Computed values

crystal, space group, theory, remark, ΔE_f [eV atom⁻¹]
In₂S₂Te, "I4₁md, no. 109", r²SCAN, -, -0.66
Cu₂V, "P6/mmm, no. 191", SevenNet-0 (machine-learned potential), -, 0.05
AlIn₃Sb₄, "R3m, no. 160", PBEsol, -, -0.08
MoHf₂SiC₄, "P3m1, no. 156", r²SCAN+SOC, doubtful: it includes the strain energy of another functional's geometry, -0.08
GaIn₆Sb₇, "R3m, no. 160", PBEsol, -, -0.07
TlZnAsSe, "R3m, no. 160", r²SCAN+D4, doubtful: it includes the strain energy of another functional's geometry, -0.30
HgAu₂GeS₂Se₂, "C2, no. 5", r²SCAN, -, -0.20
Au₂Cs₄SbAs, "Amm2, no. 38", PBEsol+D3(BJ), -, -0.49
SnAu₁₀Ge, "P1̄, no. 2", LDA, -, 0.01
Al₂In₂PAs₃, "P4̄m2, no. 115", r²SCAN, -, -0.49
Mn₂CaNAs, "Cmcm, no. 63", r²SCAN, not the ground state; doubtful: it relaxed to a cell whose proportions differ from the given one's by over 8%, -0.70
AlPt₂HfCa, "I4̄m2, no. 119", r²SCAN+SOC, doubtful: it includes the strain energy of another functional's geometry, -1.04